Simulation summary

- CpH adsorbed on Mo(110): optB88-vdW//rev-vdW-DF2 (remark: the same calculation in rev-vdW-DF2 missed its lab check) adsorbate binding energy (negative = attractive) -2.36 eV, ΔE_form (ref. CH4(g) and H2(g)) 3.61 eV
- amorphous form of In2O3, In atom (bonded to 5 O; 2.83 Å from the defect) at an O vacancy (charge +2; the missing O was bonded to 4 In; nearest metals In at 2.5 Å, In at 2.6 Å, In at 2.6 Å, In at 2.8 Å and In at 3.3 Å): LAK on r2SCAN geometries (remark: such values missed their lab check, which had only other elements; a learned potential made the glass) ¹¹⁵In NQCC (C_Q) -240 MHz
- Gd-doped tetragonal (P42/nmc) Hf0.5Zr0.5O2 with Gd on 12.5% of cation sites and compensating vacancies on 3.12% of O sites, lattice-matched to the polar phase's (111) plane under -2% biaxial strain, own minimum-energy orientation, cation disorder from a single Hf14Zr14Gd4O62 SQS: r2SCAN+rVV10 (remark: the tetragonal cell is distorted, and is tetragonal only on average; nearer to cubic than to tetragonal) cell volume normalized per cation site 33.50 Å³, mean biaxial stress (tension positive) -3.4 GPa
- Cl on O's site in amorphous InGaZnO4 (cooled at 3 K/ps), at an O site originally bonded to Zn at 1.99 Å, In at 2.03 Å, In at 2.05 Å, Fermi level at the conduction band minimum, against ½Cl2 and ½O2: DD-PBE0 (remark: a learned potential made the glass; not checked against measurements; one site in one model; includes a lasting rearrangement of the glass) ΔE_f (charge -1) 2.34 eV
- decomposition of CH2OH* to HCHO* and H* on the Sc/Si-terminated (010) surface of ScSi indexed with c < a < b: harmonic transition-state theory on optB88-vdW//rev-vdW-DF2 (remark: the same calculation in rev-vdW-DF2 missed its lab check on barriers) log10(k_1/s⁻¹), forward step, T = 200 °C 6.4, log10(k_1/s⁻¹), forward step, T = 300 °C 7.5, log10(k_1/s⁻¹), forward step, T = 400 °C 8.2, log10 of the backward rate constant in site⁻¹ s⁻¹ at 300 °C and unit coverages -0.5
- the reaction TiF2* → TiF* + F* on Si-terminated C49-TiSi2(021) (axes a < c < b): harmonic transition-state theory on optB88-vdW//rev-vdW-DF2 (remark: the same calculation in rev-vdW-DF2 missed its lab check on barriers) log10 of the backward rate constant in site⁻¹ s⁻¹ at 300 °C and unit coverages 8.2
- protonolysis reaction WOCl4(g) + HCOOH(g) → WO(HCOO)Cl3(g) + HCl(g): ωB97X-D3(BJ) r_W–O (new bond in product 1) 2.05 Å, MBO of the newly formed W–O bond in product 1 1.03, first product's Hirshfeld charge on tungsten 0.71 e, H-Cl distance (new bond, second product) 1.28 Å, MBO(H–Cl) for the new bond in the second product 0.99
- diamond-cubic Ge (Fd-3m), Rh on Ge's site, at the measured lattice, charge +1: DFT-r2SCAN average net Bader charge of 4 germanium atoms at a distance of 2.4 Å from the defect centre 0.12 e, average net Bader charge of 3 germanium atoms at a distance of 3.9 Å from the defect centre -0.01 e, average net Bader charge of 8 germanium atoms at a distance of 4.0 Å from the defect centre 0.00 e
- a-In–Ga–Zn–O with cation ratio In:Ga:Zn = 2:1:3, O vacancy holding one H (charge 0; as H on metal; the missing O was bonded to 2 In and 2 Zn; nearest metals Zn at 1.9 Å, In at 2.0 Å, Zn at 2.0 Å, In at 2.5 Å and In at 3.5 Å): LAK on r2SCAN geometries (remark: not checked against measurements; a learned potential made the glass; it may ionize in a larger cell; this form is never the stable one in HSE06) standard deviation of the full EPR spectrum due to In, Ga and H hyperfine splittings 550.8 mT, standard deviation σ of the entire In, Ga and H hyperfine pattern in ESR after removing the nucleus with the largest contribution 14.6 mT, fractional spin participation ratio in a supercell of approximately 160 atoms 0.036
- amorphous TiO2 film surface with an areal OH density of 4.1/nm², reaction [C2H5O]* + Ru(tmm)(CO)3 → [C2H5O]Ru(tmm)(CO)2* + CO (Ru(tmm)(CO)3 = tricarbonyl(trimethylenemethane)ruthenium) at a full inhibitor layer of ethanol (bound by EtOH + OH* → C2H5O* + H2O; 4.1 per nm²), less one molecule per cell,, A = 1.46 nm², P = 10 Pa: transition-state theory on ωB97M-V//r2SCAN+rVV10 (remark: not checked against measurements; one patch of a glass that a learned potential made; with estimated vibrations) Arrhenius activation energy of the gaseous product's desorption step, 250 °C 0.25 eV, log10 of the rate coefficient for desorption of the gaseous product in s⁻¹ at 250 °C 11.9
- breaking of the Ge-Si bond in a cluster model of SiGe, GeH2(SiH3)-SiH3, on reaction with OH⁻ in the aqueous phase, with 3 extra water molecules treated explicitly, 1 mol L⁻¹ etchant, direct pathway involving no adduct: PBE0-D3(BJ)/SMD//B3LYP-D4 (remark: this method missed its lab check; ωB97M-V's barriers for Ge and SiGe are far above those from measured etch rates) Δ‡G at 25 °C (greatest increase from the reactants or any preceding local minimum) 125.1 kJ/mol, lg(k/s⁻¹) per bond from Eyring theory at 25 °C and c(etchant) = 1 mol/L -9.1
- YMoC2 (Pnma), r2SCAN structure, axes b < a < c: LAK G/A (ballistic) across (001) 0.351 ×10¹⁵ S/m², G/A (ballistic) across (100) 0.288 ×10¹⁵ S/m², G/A (ballistic) across (010) 0.413 ×10¹⁵ S/m², G/A (ballistic) across (110) 0.389 ×10¹⁵ S/m², G/A (ballistic) across (101) 0.315 ×10¹⁵ S/m², G/A (ballistic) across (011) 0.404 ×10¹⁵ S/m²
- bare copper(111), reaction HfCl4 → HfCl3* + Cl* at a full inhibitor layer of CF3COOH (bound by CF3COOH → C2O2F3* + ½ H2; 6.1 per nm²), less one molecule per cell,, A = 1.48 nm², P = 10 Pa: transition-state theory on r2SCAN+rVV10 (remark: not checked against measurements; from a constrained structure, not a true saddle; the inhibitors move aside, over an unknown barrier; the top may be a constrained point on the way into the layer; with estimated vibrations) k_B T² d ln k/dT for the reaction from the adsorbed state at 250 °C 0.34 eV, log10 of the forward prefactor in s⁻¹ at 250 °C, with the adsorbed state as the initial state 14.0, log10 k_fwd (k_fwd in s⁻¹, adsorbed reactant) at 250 °C 10.7, lg(k_rev/s⁻¹), T = 250 °C 2.0, log₁₀ of the forward reaction rate per surface site (s⁻¹) at 250 °C, back reaction ignored 3.8
- Co cluster with 3 atoms on H-covered Si(111), at one H per top Si atom, most stable structure found, including reactions with the surface: rev-vdW-DF2 (remark: the same calculation in r2SCAN+rVV10 missed its lab check; it reacts with the surface, and a lower structure may well be missing) formation energy per atom relative to the bulk metal 1.09 eV, mean adsorption energy per atom relative to free atoms (positive = exothermic) 4.08 eV
- thermal ALD of Co on Co(0001) from CoCl2, then H2O, doses: 10 Pa for 2 s then 100 Pa for 10 s, with 5 s purges: a mean-field microkinetic model on rev-vdW-DF2 (worse than guessing on published processes) (remark: this model missed its lab check; growth may be false or begin too cold, as the functionals may put it too far downhill; may miss an oxide, with no Hubbard U; no growth of Co, with solid Co3O4 favoured; that may be false, as this functional puts deposition too far uphill) net growth per cycle (GPC) of Co at 400 °C 0.062 atoms/nm²
- Ni_W defect in a free-standing 2H-WS2 monolayer: r2SCAN+rVV10 with spin–orbit coupling (remark: such values missed their lab check) (2−/−) level relative to the valence band maximum 2.15 eV, (2−/−) level's depth below the conduction band minimum -0.43 eV, defect level ε(-1/-2) with respect to the vacuum level -3.58 eV
- InP (F-43m) with Ge replacing 3.7% of the In atoms (7.3×10²⁰ cm⁻³), periodic doping, neutral charge state, lattice vectors held at pristine r2SCAN+rVV10 values, SOC off: TASK on r2SCAN geometries (remark: not checked against measurements; its carriers are neither clearly free nor bound) VBM shift upon doping, with host-core alignment -0.033 eV, retained spectral weight at the valence band maximum (VBM) 99 %, Ge character at the top of the valence band 0.3 %
- CH3OH* dissociation to CH2OH* and H* on NiSi(010) with mixed Ni/Si termination (indexed with b < a < c): rev-vdW-DF2 C-H separation at the saddle point for the dissociating bond 1.56 Å, abs(ν_imag) at the TS, rigid slab 922 1/cm, net QTAIM charge on the adsorbate in the transition state -0.33 e, ZPE correction to E_a,fwd -0.14 eV
- monoclinic hafnium(IV) oxide (P2_1/c), O vacancy defect neighboring Ti replacing Hf (Vac(O)–Ti(Hf)), charge +2, on the O site with 3 Hf at 2.04 to 2.14 Å, atom: O with 1 Ti at 1.90 Å and 2 Hf at 2.18 to 2.19 Å, 1.9 Å from the defect: HSE06 ΔSCF on r2SCAN geometries (remark: such values missed their lab check) O 1s XPS chemical shift vs. the equivalent site in the defect-free crystal 0.55 eV, ΔE_B(O 1s) relative to the perfect-crystal O site average 0.29 eV
- the Cu vacancy on Al/Cu-terminated C2/m CuAl(100), ideal cut, lowest-energy termination, cell with β = 125°: DFT-PBEsol (remark: the same calculation in r2SCAN missed its lab check on pure metals' adatoms; this ideal face wouldn't be stable in equilibrium) energy barrier to migration parallel to [0-10] 0.98 eV
- CH4 adsorbed on bare GaN(10-10), coverage 1.01 per nm², intact: HSE06-D3//r2SCAN+rVV10 (remark: not checked against measurements) electronic adsorption energy ΔE_ads, exothermic negative -0.29 eV
- amorphous SiO2 film surface with an areal OH density of 4.1/nm², pentakis(dimethylamido)tantalum adsorbed on a full inhibitor layer of bis(dimethylamino)dimethylsilane (bound by SiMe2(NMe2)2 + H* → SiC4H12N* + C2H7N; 2.1 per nm²), surface cell area 1.45 nm²: transition-state theory on ωB97M-V//r2SCAN+rVV10 (remark: not checked against measurements; one patch of a glass that a learned potential made; the slab has a lower form; with estimated vibrations) Arrhenius activation energy for molecular desorption (250 °C) 0.80 eV, log10 of the first-order rate constant for molecular desorption in s⁻¹ at 150 °C 10.1, log10 of the first-order rate constant for molecular desorption in s⁻¹ at 250 °C 11.9
- a-In–Ga–Zn–O with cation ratio In:Ga:Zn = 3:2:1, O atom (bonded to 3 In and 1 Ga at 1.94 to 2.36 Å), quenched structure 2, no defects: DFT-r2SCAN (remark: such values missed their lab check; a learned potential made the glass) C_Q (e²qQ/h) of ¹⁷O 3.33 MHz, asymmetry parameter of the nuclear quadrupole interaction 0.47
- a-In–Ga–Zn–O with cation ratio In:Ga:Zn = 1:3:2, O atom (neighbours Ga at 1.81 Å (which has 4 O), Ga at 1.84 Å (4 O), Zn at 1.97 Å (4 O); 2.55 Å from the defect) at interstitial H (charge 0; as H on metal; nearest metals Zn at 1.7 Å, Ga at 2.8 Å, Ga at 2.8 Å, Zn at 3.0 Å and Zn at 3.1 Å): HSE06 on r2SCAN geometries (remark: a learned potential made the glass; the structure isn't a minimum in HSE06; this form is never the stable one in HSE06) local s spin magnetization inside the PAW sphere 0.007 electrons, p-projected spin density integrated over the atomic PAW sphere 0.044 electrons